First-principles data

When the elementary step Rh(hfac)(CO)2* → Rh(CF3C(O)CC(CF3)O)(CO)2* + H* on CO-precovered Rh(111) (5.7 CO/nm²) (1.57 nm² cell, hfac: hexafluoroacetylacetonate) is calculated with harmonic transition-state theory on optB88-vdW//rev-vdW-DF2 (remark: the same calculation in rev-vdW-DF2 missed its lab check on clean surfaces' barriers; the barrier may be too high, as the path starts above the reactants' lowest state; may be too fast, as any rise to the separated fragments isn't counted), the log10 of the forward rate coefficient in s⁻¹ at 200 °C is -0.4, the log10 of the forward rate coefficient in s⁻¹ at 300 °C is 2.1, the log10 of the forward rate coefficient in s⁻¹ at 400 °C is 3.8 and the common logarithm of the reaction probability per surface collision from the gas phase at 300 °C, layer blocking not included is 0.0.